Computed values

In2GeTe (space group I-42d, No. 122), electron carriers / r2SCAN + spin-orbit coupling (remark: The undoped crystal's own electrons and holes change the coefficient by 10 μV/K or more up to 10¹⁸ per cm³ at 600 K and up to 10¹⁸ at 900 K, and the second set's often at heavier doping and lower temperature too. Those values hang on the gap, and on giving electrons and holes the same relaxation time. r2SCAN usually makes a gap too narrow. HSE06 gives these bands a gap of 0.36 eV) / maximum power factor per unit relaxation time (PF/τ) for Seebeck magnitudes ≥ 100 μV/K at 600 K: 1.4 ×10¹⁰ W/(m K² s) / maximum power factor per unit relaxation time (PF/τ) for Seebeck magnitudes ≥ 100 μV/K at 900 K: 3.2 ×10¹⁰ W/(m K² s)
LaPdScSe3 (space group P2_1/m, No. 11), p-type conduction / r2SCAN + spin-orbit coupling (remark: The undoped crystal's own electrons and holes change the coefficient by 10 μV/K or more up to 10²⁰ per cm³ at 300 K, up to 10²⁰ at 600 K and up to 10²⁰ at 900 K, and the second set's often at heavier doping and lower temperature too. Those values, of which some even have their sign reversed, hang on the overlap, and on giving electrons and holes the same relaxation time. r2SCAN can close a real gap. HSE06 gives these bands a gap of 0.21 eV) / maximum power factor divided by relaxation time at 300 K: 3.1 ×10¹⁰ W/(m K² s) / maximum power factor divided by relaxation time at 600 K: 4.5 ×10¹⁰ W/(m K² s) / maximum power factor divided by relaxation time at 900 K: 4.7 ×10¹⁰ W/(m K² s)